DFT results

Within DFT-HSE06, Bi2 Cs3 Rb3 (P3m1, #156) is found to have a V/N of 55.6 Å³ per atom.
Cl3 Cu1 Sn1 (Pm, #6) was studied in DFT-HSE06, where its ΔH_f equals -0.84 eV atom⁻¹.
Ag1 Ga1 O1 S1 (P2_1/c, #14) was studied in MS2, where its calculated smallest direct gap equals 0.910 eV.
Hf2 Pt3 Si4 (P-3m1, #164) was studied in WC, where its density of states within about 0.2 eV of the Fermi energy equals 0.356 states/eV per atom.
Within DFT-r2SCAN, Ga1 Hf4 N2 Sc1 (P-6m2, #187) (+1% uniaxial strain along [1-100]) is found to have a density of states within about 0.2 eV of the Fermi energy of 0.467 states/eV per atom, an energy difference ΔE with respect to the unstrained lattice of 1.159 meV atom⁻¹ and a uniaxial stress (+ tensile, − compressive) of 2.353 GPa.
Ge1 Pb3 Se4 (Pm, #6) (P1 order) was studied in rVV10, where its ΔH_f equals -0.31 eV atom⁻¹.
Within PET-OMAD-S (machine-learned potential), In1 Na1 Sb1 (P1, #1) (remark: without LO-TO splitting) is found to have an ω_max(Γ) of 173 cm^-1.
Al6 Ta1 V1 (Cmmm, #65) (+2% biaxial strain in the (010) plane, other dimensions held) was studied in DFT-PBEsol, where its density of states within about 0.4 eV of the Fermi energy equals 0.275 states/eV per atom, its energy difference ΔE with respect to the unstrained lattice equals 12.43 meV atom⁻¹ and its mean in-plane normal stress in the tension-positive convention equals 6.322 GPa.
N2 Nb1 Ta3 Zr2 (P4mm, #99) (+1.6% biaxial strain in the (001) plane) was studied in PET-OMat-S (machine-learned potential), where its energy difference ΔE with respect to the unstrained lattice equals 6.377 meV atom⁻¹ and its mean in-plane normal stress in the tension-positive convention equals 3.972 GPa.
Within DFT-r2SCAN, Ge1 Ni6 Zn1 (P-6m2, #187) (on the lattice of Ni6ZnSn) is found to have an average nearest-neighbor distance ⟨d_NN⟩ of 2.539 Å and a mean distance between the germanium site and the 12 closest atoms of 2.568 Å.
Measurements on Mg1 O1 (Fm-3m) find a band gap of 7.7 eV (approximate). Within DFT-r2SCAN, Mg1 O1 is found to have a calculated bandgap of 5.73 eV.
Within HSE06+D3, C1 Ga4 I6 O1 (R3m, #160) (at 1 GPa) is found to have a calculated bandgap of 2.17 eV.
Within DFT-HSE06, Mg4Zn4S7Se (P3m1) is found to have a calculated bandgap of 3.13 eV.
Within r2SCAN+rVV10, Ge4 S7 Sb2 (R-3m, #166) (-2% uniaxial strain along [1-100]) (remark: doubtful) is found to have a CBM effective mass of 0.22 m0.
Pd1 Se3 Sn1 Te1 (P2_1, #4) was studied in DFT-r2SCAN, where its minimum first-shell distance around Pd equals 2.450 Å and its distance from palladium to the furthest atom in its first coordination sphere equals 2.793 Å.
Br2 I1 Rb1 (R-3m, #166) (-1.2% uniaxial strain along [0001]) was studied in r2SCANh+SOC, where its calculated bandgap equals 2.75 eV.
Within MACE-MPA-0 (machine-learned potential), Be2 S1 Se4 Zn3 (R3m, #160) is found to have a lowest optical-branch frequency at the BZ center (negative for an imaginary mode) of 43.11 cm^-1.
In the lab, unstrained CdS (P63mc) shows a hole mass of 0.8 m_e (300 K). wurtzite CdS (P6_3mc, #186) (+1% uniaxial strain along [1-100], other dimensions held) was studied in DFT-r2SCAN, where its harmonic mean of the directional hole effective masses equals 0.455 m0, its energy difference ΔE with respect to the unstrained lattice equals 0.422 meV atom⁻¹ and its uniaxial stress (+ tensile, − compressive) equals 0.848 GPa.
Ag1 As1 Sc2 Se2 (I-4m2, #119) was studied in DFT-PBEsol, where its calculated smallest direct gap equals 1.434 eV.
Within DFT-r2SCAN, Ag4 Ca2 In3 Mg1 (P-4m2, #115) is found to have a calculated bandgap of 0.00 eV.
Ag1 Al3 Mn2 (P4/mmm, #123) (-4.5% uniaxial strain along [001]) was studied in DFT-r2SCAN, where its net magnetic moment μ equals 0.97 μB/atom.
Within SCAN, N3 P5 Pb4 (R3, #146) (remark: doubtful: it includes the strain energy of another functional's geometry) is found to have a ΔH_f of 0.21 eV atom⁻¹.
B4 Hf3 (Immm, #71) (at 5 GPa) was studied in DFT-HSE06, where its V/N equals 11.4 Å³ per atom.
Nb2 Ni2 Zn3 (C2/m, #12) (+2% uniaxial strain along [010]) was studied in DFT-r2SCAN, where its distance from nickel to the furthest atom in its first coordination sphere equals 2.784 Å and its mean lateral strain ε_lat equals -0.736 %.
Within PET-MAD-S 1.6 (machine-learned potential), Ba7 N2 Sc3 (I4/mmm, #139) is found to have a lowest optical-branch frequency at the BZ center (negative for an imaginary mode) of 18.43 cm^-1.
Within DFT-r2SCAN, Pt8 Ti1 (I4/mmm, #139) (+1% uniaxial strain along [001]) is found to have a density of states within about 0.2 eV of the Fermi energy of 0.895 states/eV per atom, an energy difference ΔE with respect to the unstrained lattice of 0.736 meV atom⁻¹ and a uniaxial stress (+ tensile, − compressive) of 1.666 GPa.
Within DFT-r2SCAN, Ca2 F1 Ni1 O3 (P4/nmm, #129) is found to have a C13 of 90.87 GPa, a C33 of 202.8 GPa, a C44 of 40.54 GPa, a maximum local spin moment of 0.837 μB, a Voigt-Reuss-Hill Poisson ratio ν_VRH of 0.319 and a longitudinal sound velocity v_l (polycrystalline) of 7.023 km s⁻¹.
Al3 Au2 Ga1 V2 (Fmmm, #69) was studied in DFT-PBEsol, where its ΔH_f equals -0.30 eV atom⁻¹.
Within DFT-r2SCAN, Cu5 Si1 Sn1 (P4/mmm, #123) (-2% uniaxial strain along [110]) is found to have an a-axis length of 3.960 Å, a unit cell dimension c of 6.177 Å, a density ρ of 7.969 g/cm^3, an average nearest-neighbor distance ⟨d_NN⟩ of 2.451 Å, a minimum first-shell distance around Cu of 2.360 Å and a distance from copper to the furthest atom in its first coordination sphere of 3.088 Å.
Within PET-OMat-S+D3(BJ) (machine-learned potential), Br5 Cl1 Ga2 (Pm, #6) is found to have a V/N of 32.8 Å³ per atom.
Zr2AuGa3 (R-3m) was studied in PET-OMat-S (machine-learned potential), where its V/N equals 17.8 Å³ per atom.
Within HSEsol+SOC, Ba5 Ga5 Sn1 (P-6m2, #187) (+2.4% biaxial strain in the (0001) plane) is found to have a density of states within about 0.4 eV of the Fermi energy of 0.332 states/eV per atom.